Computed values

α-cristobalite SiO2(101) with 4.9 single silanols per nm², band of the O-H stretch of OH bonded to Si (one mode per cell) at the reacting site before the step Hf-O-H* + TiCl4 → Hf-O-TiCl3* + HCl (earlier: HfCl4 binds at O-H and loses Cl as HCl, then H2O replaces the grafted group's Cl with OH, releasing HCl (three times)), 1.6 nm² cell
functional: r2SCAN+rVV10
remark: not checked against measurements
out-of-plane IR intensity per cell: 7.5 km/mol